First-principles data

Within DD-RSH-CAM, tetragonal Na2GeMoN4 (I-4) is found to have a theoretical minimum direct band gap of 3.897 eV. In2AlP2As (Cm) was studied in DFT-HSE06, where its theoretical minimum direct band gap equals 1.706 eV and its harmonic mean of the directional hole effective masses equals 0.229 m₀.